optB88-vdW//r2SCAN+rVV10 predicts that the reaction O-[C3H9Si]* + RuCpEt(CO)2 → O-Ru(C5H5)(CO)2* + [C3H9Si]Et (RuCpEt(CO)2 = dicarbonyl(cyclopentadienyl)(ethyl)ruthenium) at a full inhibitor layer of (dimethylamino)trimethylsilane (bound by SiMe3(NMe2) + H* → SiC3H9* + C2H7N; 2.8 per nm²) on amorphous SiO2 with 4.1×10¹⁴ OH/cm² (cell footprint 1.45 nm²) (remark: not checked against measurements; from a constrained structure, not a true saddle; one patch of a glass that a learned potential made; the slab has a lower form) has an apparent barrier (transition state vs. separated reactants) of 3.19 eV and an activation barrier from the adsorbed state of 4.02 eV.
optB88-vdW//r2SCAN+rVV10 predicts that the reaction [C5H14NSi]* + SiH2(NEt2)2 → NEt2* + [C5H14NSi]SiH2(NEt2)* (SiH2(NEt2)2 = bis(diethylamino)silane) at a full inhibitor layer of (dimethylamino)trimethylsilane (bound by SiMe3(NMe2) → SiC5H14N* + ½ H2; 2.0 per nm²) on bare W(110) (1.48 nm² cell) (remark: not checked against measurements; from a constrained structure, not a true saddle) has an apparent barrier (transition state vs. separated reactants) of 3.14 eV and an activation barrier from the adsorbed state of 3.98 eV.
rev-vdW-DF2//r2SCAN+rVV10 predicts that the reaction Hf(NEtMe)4 → Hf(NEtMe)3* + NEtMe* (Hf(NEtMe)4 = tetrakis(ethylmethylamido)hafnium) at a full inhibitor layer of butanethiol (bound by BuSH → C4H9S* + ½ H2; 6.1 per nm²), less one molecule per cell, on clean (111) facet of Cu (cell footprint 1.48 nm²) (remark: not checked against measurements; a surface atom is drawn up, over an unknown barrier; from a constrained structure, not a true saddle) has an apparent barrier (transition state vs. separated reactants) of 3.15 eV, an activation barrier from the adsorbed state of 3.73 eV and a ΔETS = ETS(with inhibitor) − ETS(without inhibitor), best site on each surface of 4.02 eV.
optB88-vdW//r2SCAN+rVV10 gives the reaction [C6H17N2Si]* + HfCpCl3 → Cl* + [C6H17N2Si]Hf(C5H5)Cl2* (HfCpCl3 = trichloro(cyclopentadienyl)hafnium) at a full inhibitor layer of bis(dimethylamino)dimethylsilane (bound by SiMe2(NMe2)2 → SiC6H17N2* + ½ H2; 1.9 per nm²) on clean (0001) facet of Ru (cell footprint 1.57 nm²) (remark: not checked against measurements; from a constrained structure, not a true saddle) an apparent barrier (transition state vs. separated reactants) of 0.56 eV and an activation barrier from the adsorbed state of 1.30 eV.
ωB97M-V//r2SCAN+rVV10 gives the reaction N-H* + Hf(NMe2)4 → N-Hf(NMe2)3* + HNMe2 (Hf(NMe2)4 = tetrakis(dimethylamido)hafnium) at a full inhibitor layer of dichlorodimethylsilane (bound by SiMe2Cl2 + H* → SiC2H6Cl* + HCl; 2.6 per nm²), less one molecule per cell, on a-Si3N4 slab terminated by NH2 (4.3 nm⁻²) and NH (4.3 nm⁻²) (cell footprint 1.16 nm²) (remark: not checked against measurements; its edge-sharing tetrahedra may be unusually reactive; one patch of a glass that a learned potential made; the slab has a lower form) an apparent barrier (transition state vs. separated reactants) of -0.07 eV, an activation barrier from the adsorbed state of 0.95 eV, a ΔETS = ETS(with inhibitor) − ETS(without inhibitor), best site on each surface of 0.92 eV, a ΔEr for forming the adsorbed products from the non-interacting reactants of -1.30 eV and a reaction energy from the separated reactants to the separated products of -0.83 eV.
rev-vdW-DF2//r2SCAN+rVV10 predicts that the reaction [C6H5N]H* + MoO2Cl2 → [C6H5N]MoO2Cl* + HCl at a full inhibitor layer of aniline (bound by aniline → C6H6N* + ½ H2; 2.6 per nm²) on clean (110) facet of Mo (cell footprint 1.54 nm²) (remark: not checked against measurements) has an apparent barrier (transition state vs. separated reactants) of 0.62 eV, a ΔEr for forming the adsorbed products from the non-interacting reactants of -0.33 eV and a reaction energy from the separated reactants to the separated products of 0.19 eV.
rev-vdW-DF2//r2SCAN+rVV10 predicts that the reaction MoCl5 → MoCl4* + Cl* at a full inhibitor layer of phenol (bound by phenol + OH* → C6H5O* + H2O; 3.6 per nm²), less one molecule per cell, on amorphous Al2O3 with 7.2×10¹⁴ OH/cm² (cell footprint 1.11 nm²) (remark: not checked against measurements; from a constrained structure, not a true saddle; one patch of a glass that a learned potential made; the slab has a lower form) has an apparent barrier (transition state vs. separated reactants) of 0.11 eV, an activation barrier from the adsorbed state of 1.21 eV and a ΔETS = ETS(with inhibitor) − ETS(without inhibitor), best site on each surface of 1.52 eV.
PBE0-D3(BJ) on r2SCAN+rVV10 geometries predicts that the reaction Si-H + NH3 → Si-NH2 + H2 of one molecule with one Si-H bond in hydrogenated silicon nitride glass (SiN:H, H atomic fraction 20%) represented by Si44N62H26 (site-averaged over 3 representative bonds) (remark: barely checked against measurements; the glass is a bond-switching model; probably about 0.2 eV too low, to judge by coupled cluster on molecules; at some sites it includes a lasting rearrangement of the glass) has a barrier height ΔE‡ relative to the infinitely separated molecule and glass of 1.79 eV.